Formula; Symmetry; Functional; Result
CeTa3O9; C2/m; r2SCAN+U; bulk modulus B0 201 GPa
NaNbSSe; P6₃mc; DFT-r2SCAN; computed band gap 0.73 eV
Dy2CdTe4; Fd-3m; r2SCAN+rVV10; "elastic shear modulus 14.4 GPa; tensile modulus 39.1 GPa; Poisson coefficient 0.36; mass density 6.44 g/cm^3; B 47.4 GPa; universal anisotropy 0.66"
EuPtSi; P2₁3; DFT-r2SCAN; "n(Si 3p) per atom summed over filled states 2.8; normalized first moment of the occupied Si 3p projected density of states about EF -3.31 eV"